HSE06 hybrid DFT predicts that MgPd2Ga (Fm-3m) has a density of states within about 0.2 eV of the Fermi level of 0.323 states/eV per atom, a mean Fermi velocity of 10.66 10⁵ m/s, a shear modulus (Hill average) of 31.87 GPa, a Young's modulus (Hill average) of 88.26 GPa, an elastic constant C11 of 141.0 GPa and an elastic constant C12 of 121.0 GPa. As measured, SiC (4H, P63mc) has a hole mass of 1 m_e (density-of-states). GFN1-xTB (tight binding) gives 15R-silicon carbide a hole mass (harmonic mean over directions) of 1.035 m_e. vdW-DF gives cesium tetrafluoromanganate(II) (I4/mmm) a volume of 21.1 Å³/atom. PET-OMAD-S+D3(BJ) (machine-learned potential) predicts that C7H10O5 (P2_1) (at 1.5 GPa) (remark: without LO-TO splitting) has a highest zone-center phonon frequency of 3080 cm-1. HSE06 hybrid DFT gives CsCdBiBr6 (P312) a bulk modulus of 11 GPa. r2SCAN meta-GGA predicts that CuCo5 (Cmmm) (+0.75% biaxial strain in the (100) plane) has a density of states within about 0.2 eV of the Fermi level of 0.677 states/eV per atom, a spin polarisation near the Fermi level of -61.27 %, a largest spin moment on one atom of 1.993 μB, an energy relative to the unstrained cell of 0.974 meV/atom and a mean in-plane stress, positive in tension of 1.838 GPa. HSEsol gives ZnInAsSe (R3m) an onset of strong absorption (10 per μm) of 2.417 eV, a reflectance at 589 nm of 28.42 %, a refractive index at 589 nm of 3.257, an extinction coefficient at 589 nm of 0.277, a refractive index at 193 nm of 1.644 and an extinction coefficient at 193 nm of 2.033. r2SCAN meta-GGA gives EuMg2Au2 (I4/mmm) a net magnetic moment of 1.45 μB/atom. EAM (force field) predicts that FePt6Au (P4/mmm) has a shear modulus (Hill average) of 59.52 GPa, a Young's modulus (Hill average) of 166.0 GPa, an elastic constant C11 of 332.8 GPa, an elastic constant C12 of 243.0 GPa, an elastic constant C13 of 232.1 GPa and an elastic constant C33 of 287.3 GPa. HSE06 hybrid DFT gives Nb2AlC MAX phase (P63/mmc) a volume of 14.4 Å³/atom. PET-OMat-S (machine-learned potential) predicts that Ba2CoNaN (P4/mmm) has a formation energy of -0.14 eV/atom. HSE06 hybrid DFT gives Ba2OsN2 (I4/mmm) a theoretical band gap of 1.01 eV.